[DFT-HSE06] Br2CoRhTe2 (Pm): hole conductivity effective mass (directional harmonic mean) = 0.882 m_0
[DFT-PBEsol] Al2AsIn3Sb4 (C2) (remark: doubtful: the gap is so narrow that the bands may be inverted): hole conductivity effective mass (directional harmonic mean) = 0.056 m_0
[r2SCAN+rVV10] F6MoZn (C2/m) (remark: doubtful): hole conductivity effective mass (directional harmonic mean) = 6.282 m_0
[DFT-HSE06] As4B4GaSb (I-4): hole conductivity effective mass (directional harmonic mean) = 0.260 m_0